According to r²SCAN+rVV10 with HSE06 band edges, Fd-3m Si(100) on Cmce Bi2TeO6(010) has a valence band offset Ev(Si) − Ev(Bi₂TeO₆) of 1.57 eV and a conduction band offset Ec(Si) − Ec(Bi₂TeO₆) of -0.28 eV.
At the r²SCAN+rVV10 with dielectric-dependent hybrid r²SCAN band edges level, the AlAs(110) (F-43m)/ZnSnP₂(110) (I-42d) heterojunction (remark: not checked against measurements) shows a valence band offset Ev(AlAs) − Ev(ZnSnP₂) of -0.30 eV and a conduction band offset Ec(AlAs) − Ec(ZnSnP₂) of 0.16 eV.